DFT results

Task: estimate the r2SCAN+rVV10 result for Mo<sub>4</sub>S<sub>10</sub>Ta in P1, triclinic.
Answer: layer strain when freed 0.0 %, layer spacing in the crystal 6.05 Å and shortest contact between layers 3.48 Å

Q: What does r2SCAN+rVV10 give for Ni5SnSe2 in I4/mmm?
A: The layer strain when freed is 0.0 %, the layer spacing in the crystal is 9.07 Å and the shortest contact between layers is 3.63 Å.

Q: What does r2SCAN+rVV10 give for Co<sub>2</sub>PtTe<sub>6</sub> in P-31m, trigonal?
A: The layer strain when freed is -4.5 %, the layer spacing in the crystal is 5.40 Å and the shortest contact between layers is 3.44 Å.

Q: What does r2SCAN+rVV10 give for NiGa2S4 in P-3m1?
A: The layer strain when freed is 0.0 %, the layer spacing in the crystal is 12.02 Å and the shortest contact between layers is 3.81 Å.

Q: What does r2SCAN+rVV10 give for NbS<sub>2</sub> in P-3m1, trigonal?
A: The layer strain when freed is 0.0 %, the layer spacing in the crystal is 5.92 Å and the shortest contact between layers is 3.46 Å.

Task: estimate the r2SCAN+rVV10 result for P<sub>2</sub>Te<sub>4</sub>Zr<sub>5</sub> in R-3m, rhombohedral.
Answer: layer strain when freed 0.0 %, layer spacing in the crystal 20.53 Å and shortest contact between layers 3.97 Å

Task: estimate the r2SCAN+rVV10 result for GaIrSr<sub>2</sub> in R3m, rhombohedral.
Answer: layer strain when freed 1.3 %, layer spacing in the crystal 8.14 Å and shortest contact between layers 4.69 Å

Q: What does r2SCAN+rVV10 give for GeSb2Te4 in R3m?
A: The layer strain when freed is -0.6 %, the layer spacing in the crystal is 13.98 Å and the shortest contact between layers is 3.86 Å.